First-principles data

Q: What does optB88-vdW//rev-vdW-DF2 give for (CH₃)₂NNH₂* → CH₃N(CH₂)NH₂* + H* on Rh(111) (remark: not checked against measurements)?
A: The reaction energy (each species adsorbed separately) is -0.17 eV.

Q: What does rev-vdW-DF2 give for BH₂F* → BH₂* + F* on Mo(110) (remark: not checked against measurements)?
A: The reaction energy (each species adsorbed separately) is -0.27 eV.

Task: estimate the optB88-vdW//rev-vdW-DF2 result for the reaction cyclo[C(CH2CH2)CHCHCHCH]* → cyclo[C(CHCH2)CHCHCHCH]* + H* on Ru(10-11) (remark: not checked against measurements).
Answer: reaction energy (each species adsorbed separately) -0.72 eV

Task: estimate the r2SCAN+rVV10//rev-vdW-DF2 result for the reaction CH3Br* → CH3* + Br* on Si-terminated C54-TiSi2(111) (remark: not checked against measurements).
Answer: reaction energy (each species adsorbed separately) -1.37 eV

Q: What does r2SCAN+rVV10 give for the reaction Mo(MeCp)(CO)2(NO) → Mo(MeCp)(CO)(NO)* + CO (Mo(MeCp)(CO)2(NO) = dicarbonyl(methylcyclopentadienyl)(nitrosyl)molybdenum) on amorphous SiO₂ with 4.1 OH per 100 Å² of surface (1.45 nm² cell) (remark: not checked against measurements; one patch of a glass that a learned potential made; the slab has a lower form)?
A: The reaction energy (from the separated reactants to the adsorbed products) is 0.56 eV, the reaction energy (from the separated reactants to the separated products) is 0.70 eV and the desorption energy of the gaseous product is 0.15 eV.

Q: What does HSE06-D3(BJ)//r2SCAN+rVV10 give for the reaction Cl* + SiH4 → H* + SiH3Cl on Cl-capped silicon (100)-(2×1) surface, one Cl on each atom of the dimers (1.18 nm² cell) (remark: not checked against measurements)?
A: The reaction energy (from the separated reactants to the separated products) is 0.03 eV.

Q: What does RPBE//r2SCAN+rVV10 give for the reaction BH2* → BH* + H* (decomposition of an adsorbed fragment; the group's H moves to a surface C atom that is bonded to its site) at two bonded surface atoms (Si-BH2 and bare C) on otherwise H-saturated 4H-SiC(112̄0) (1.07 nm² cell) (remark: not checked against measurements; other bonds change too; the initial surface has a lower form; the surface rearranged as it relaxed)?
A: The reaction energy is 0.05 eV.